Calculated properties

Compound	Symmetry	Method	Result
Tb3Au3Ga8	Immm	r2SCAN	cell volume per atom 19 Å3/atom
Ag4Cu6F19	I23	r2SCAN	incompressibility 56 GPa